When a Si dangling bond (backed by three Si) near the interface of SiO2 on Si(001) (model 3) (0.8 Å into the Si from interface 2, total charge 0, reaction: Si• + NH3 → Si-NH2 + H) is calculated with RPBE (remark: one path at one site in one model; the bonds that change differ from those named; the released atom ends up bonded, not free; not checked against measurements), the energy of the transition state with respect to the neutral dangling bond plus free NH$_{3}$ is 1.81 eV.